Crystal	Space group	System	Functional	Remark	Ionization potential [eV]	experiment
BiSb3Te6	Pm	2D sheet, 2-layer slab	HSE06	-	4.9	-
CGeSiSn	R3m	(11-20) facet, 3.8 Å slab	PBE	-	4.9	-
ordered Ge0.75Sn0.25	P-3m1	(10-10) facet, 7.2 Å thick hydrogen-passivated film	HSE06	-	4.8	-
R8 Si	-	(11-20) facet, 11.8 Å thick hydrogen-passivated film	LAK	-	4.8	-
ordered Ge0.5Si0.5O2	P21	(100) facet, 13.2 Å slab	PBE	-	6.7	-
rocksalt PbSe	-	(001) facet, 12.2 Å slab	PBE	-	4.3	-
GeSe4Tl2Zn	I-42m	(100) facet, 11.9 Å slab	PBEsol	-	5.5	-
alpha-SnO	P4/nmm	sheet, 4 layers	r2SCAN	-	4.3	SnO (P4/nmm): ionisation energy = 4.65 eV (film, p-type, measured in air, photoelectron spectroscopy in air)
ordered Mg0.5Zn0.5O	P3m1	(11-20) facet, 9.8 Å slab	LDA	-	6.0	-
ordered Ba0.5Sr0.5Hf0.5Zr0.5O3	I-4	(100) facet, 5.9 Å slab	revTPSS	-	4.9	-
4H-S2Sn	P63mc	2D sheet, 4-layer slab	PBE+D3(BJ)	doubtful	6.6	S2Sn (P-3m1): ionisation energy = 6.44 eV (single crystal, 300 K, slight surface contamination, possible band bending, XPS)
Bi2Sb4Se6Te3	C2/m	2D sheet, 2-layer slab	PBE+D3(BJ)	-	5.2	-